{"compound": "single Ru-for-Ta substitution 3.3 Å deep in the N-terminated ε-TaN(10-11) slab", "method": "RPBE on rescaled rev-vdW-DF2 geometries", "remark": "the same calculation in rev-vdW-DF2 missed its lab check on pure metals", "ΔE_sub (Ru from Ru(s), Ta to Ta(s)) [eV]": 2.85}
{"compound": "Nb_Si in the outermost plane of the mixed Ru/Si-terminated CsCl-type RuSi(110) surface", "method": "RPBE on rescaled rev-vdW-DF2 geometries", "remark": "the same calculation in rev-vdW-DF2 missed its lab check on pure metals", "ΔE_sub (Nb from Nb(s), Si to Si(s)) [eV]": 0.51, "segregation energy E_seg with respect to the same type of site at a depth of 4.2 Å (negative if this site is favoured) [eV]": -0.08}